Computed values

Ga2B3N3P2 (space group #119) by r²SCAN (remark: doubtful: it relaxed to a cell whose proportions differ from the given one's by over 8%) => mean density of states in a window of roughly ±0.2 eV centred on EF 0.238 states/eV per atom
FeRh2Ga3 (space group P4/mmm), on the lattice of FeRh2Al3 by SCAN => mean density of states in a window of roughly ±0.2 eV centred on EF 0.262 states/eV per atom
ordered Cd0.5Hg0.5Se0.5Te0.5 (space group #129) by LDA => mean density of states in a window of roughly ±0.2 eV centred on EF 0.472 states/eV per atom
Dy-Hg-Pb compound DyHgPb (space group #216) by MS-B86bl => mean density of states in a window of roughly ±0.2 eV centred on EF 2.865 states/eV per atom, mean carrier speed at the Fermi energy 1.013 10⁵ m/s, spin polarisation near the Fermi level -83.99 %, highest spin magnetic moment among all atomic sites 4.384 μB
Sr2CuO2ClI (space group #107) by LDA => mean density of states in a window of roughly ±0.2 eV centred on EF 0.150 states/eV per atom
vanadium titanium carbide V4TiC5 (space group #166), 3 GPa by HSE06 => mean density of states in a window of roughly ±0.2 eV centred on EF 0.224 states/eV per atom
La-Li-Au-In compound La2LiAuIn4 (space group #38) by r2SCAN+SOC => mean density of states in a window of roughly ±0.2 eV centred on EF 0.487 states/eV per atom
Lu2FeGaC (space group P4/mmm) by optB86b-vdW => mean density of states in a window of roughly ±0.2 eV centred on EF 0.604 states/eV per atom